* Li2CuI3 (space group Cmc21): r²SCAN magnetization M 0.00 μB per atom
* tetragonal Fe2MnNbSn8 (space group P422): r²SCAN+rVV10 magnetization M 0.59 μB per atom
* tetragonal Cr8Mn (space group I4/mmm): GGA-PBEsol (remark: the magnetic order is undecided) magnetization M 0.00 μB per atom
* RbBe2I5 (space group P31m): r²SCAN+rVV10 magnetization M 0.00 μB per atom
* trigonal BaNa2Te2 (space group P-3m1): r²SCAN magnetization M 0.00 μB per atom
* triclinic CNV6 (space group P-1): GGA-PBEsol magnetization M 0.00 μB per atom
* Mn2C (space group P-31m): r²SCAN magnetization M 1.76 μB per atom
* Ta3Se2 (space group I4/mmm): r²SCAN magnetization M 0.00 μB per atom
* orthorhombic AgLa4NaO8 (space group Pmna): r²SCAN magnetization M 0.00 μB per atom
* Rb2WO4 (space group C2/m): r²SCAN magnetization M 0.00 μB per atom
* monoclinic O14V2W3 (space group P21/m): r²SCAN+D4 magnetization M 0.00 μB per atom
* GeSeS (space group P42/nmc): r²SCAN magnetization M 0.00 μB per atom
* monoclinic Bi2Cd3F10O (space group C2): r²SCAN+rVV10 magnetization M 0.00 μB per atom
* Lu2TiO5 (space group Pnma): HSE magnetization M 0.00 μB per atom
* tetragonal Cs2La2O10ThTi2 (space group I4/mmm): r²SCAN magnetization M 0.00 μB per atom
* orthorhombic CuNi2SeSi5Y3 (space group Pmmn): r²SCAN magnetization M 0.00 μB per atom
* Cu2ZnSiO4 (space group I-42d): HSE magnetization M 0.00 μB per atom
* monoclinic CoGa3Ni8 (space group C2/m): r²SCAN magnetization M 0.33 μB per atom
* tetragonal Ge4Nb16RbTe16 (space group P4/m): r²SCAN+rVV10 magnetization M 0.00 μB per atom
* monoclinic CaNO4SiTa (space group C2/c): r²SCAN magnetization M 0.00 μB per atom
* tetragonal Ba3Bi2O5Sc2Zn2 (space group I4/mmm): r²SCAN magnetization M 0.00 μB per atom
* hexagonal B3TlZr2 (space group P-6m2): r²SCAN magnetization M 0.00 μB per atom
* orthorhombic Ga2O3 (space group Cmc21): HSE magnetization M 0.00 μB per atom
* cubic BiNa3O3 (space group I-43m): r²SCAN magnetization M 0.00 μB per atom